Calculated properties

monoclinic hafnium oxide (space group P2₁/c), N–Sr defect pair (N_O–Sr_Hf), in its lowest form at each charge
functional: r2SCAN
remark: the supercell may bias an open shell's anisotropy; not checked against measurements
dE_f/dε_∥ ((001) biaxial strain, tension positive, charge state +2, E_F = E_VBM): -199 meV/%
∂E_form/∂ε for [100] uniaxial loading with free lateral relaxation, tensile strain positive, charge +2, Fermi energy at the VBM: -29 meV/%

α-alumina (space group R3̄c), Re replacing Al, in its lowest form at each charge
functional: HSE06
remark: the supercell may bias an open shell's anisotropy; not checked against measurements
dE_f/dε_∥ ((001) biaxial strain, tension positive, charge state +1, E_F = E_VBM): -125 meV/%
∂E_form/∂ε for [100] uniaxial loading with free lateral relaxation, tensile strain positive, charge +1, Fermi energy at the VBM: -44 meV/%